| Compound | System | Functional | Remark | Onset of the O K-edge absorption (where the cross-section reaches 0.25 Mb) [eV] | Centroid of the O K-edge absorption (over 528 to 548 eV) [eV] | Peak energy of the O K-edge absorption (1st of 4 peaks) [eV] | Peak energy of the O K-edge absorption (2nd of 4 peaks) [eV] | Peak energy of the O K-edge absorption (3rd of 4 peaks) [eV] | Peak energy of the O K-edge absorption (4th of 4 peaks) [eV] |
|---|---|---|---|---|---|---|---|---|---|
| a-InGaZnO₄ at a low density of 5.24 g/cm³ | O atom (neighbours Ga at 1.85 Å (which has 4 O), In at 2.02 Å (5 O), In at 2.08 Å (5 O)), defect-free, melt-quenched sample 6, broadened by 1 eV, energy scale aligned to the experimental peak of ZnO | LAK with a full core hole on r²SCAN geometries | such values missed their lab check; a learned potential made the glass | 531.70 | 538.50 | 532.8 | 535.9 | 538.6 | 545.8 |